Simulation summary

Q: What does HSEsol give for the (100) SrSeO₄ surface (No. 63) (film thickness 11.2 Å)?
A: The calculated band gap is 5.97 eV.

Task: estimate the HSE06 result for the (001) surface of Rh4Ni (Immm) (13.2 Å film) (remark: doubtful: it includes the strain energy of another functional's geometry).
Answer: surface energy 2.68 J/m2

Q: What does r²SCAN give for a neutral Ag vacancy in PtPd2Ag3 (P-3m1) (36-atom cell)?
A: The density of states within about 0.4 eV of the Fermi level is 0.664 states/eV per atom.

Q: What does PBEsol give for the (110) WMn₂Ga surface (No. 225) (film thickness 4.1 Å)?
A: The mean distance to the nearest neighbour is 2.429 Å, the distance between the film's outermost nuclei is 2.720 Å and the shortest distance between two atoms is 2.389 Å.